{"compound": "Ag2Mo2O7", "space_group": "P-1", "system": "(1-11) surface, ending in O over Ag", "method": "DFT-r2SCAN", "outward displacement of the outermost O atoms relative to the slab centre [Å]": -0.18}
{"compound": "K2MnF6", "space_group": "Fm-3m", "system": "(110) facet, top layer 2 F, then K2MnF2", "method": "r²SCAN+U", "outward displacement of the outermost F atoms relative to the slab centre [Å]": -0.12}
{"compound": "Li2CuW2O8", "space_group": "P-1", "system": "(12-2) facet, top layer O (out of LiO4), then LiO4, CuW2, LiO3 (out of LiO4) and LiO4", "method": "DFT-r2SCAN", "outward displacement of the outermost O atoms relative to the slab centre [Å]": 0.11}
{"compound": "Mg2Ir5SiB2", "space_group": "P4/mbm", "system": "(110) facet, top layer half a layer of Si, then 2 Ir", "method": "DFT-r2SCAN", "outward displacement of the outermost Si atoms relative to the slab centre [Å]": -0.28}
{"compound": "SrSnTeO6", "space_group": "P312", "system": "(2-1-12) facet, top layer O, then O and SrSnTeO2", "method": "DFT-r2SCAN", "outward displacement of the outermost O atoms relative to the slab centre [Å]": 0.20}
{"compound": "Sc5Ge4", "space_group": "Pnma", "system": "(010) facet, top layer Ge, then Sc", "method": "DFT-r2SCAN", "outward displacement of the outermost Ge atoms relative to the slab centre [Å]": -0.07}
{"compound": "PrNi2In", "space_group": "Pmma", "system": "(001) facet, top layer In, then Pr", "method": "DFT-r2SCAN", "outward displacement of the outermost In atoms relative to the slab centre [Å]": -0.06}
{"compound": "Zr2NbPd", "space_group": "P4/mmm", "system": "(001) surface, ending in half a plane of Pd over Zr", "method": "DFT-r2SCAN", "outward displacement of the outermost Pd atoms relative to the slab centre [Å]": -0.25}